With r2SCAN, we obtain for the H(i) defect in zincblende aluminium arsenide (F-43m) (charge +1, Cs but nearly C3v symmetry, atom: the defect's H, with 1 As and 1 Al as neighbours) an As–H–Al bond angle of 177 °.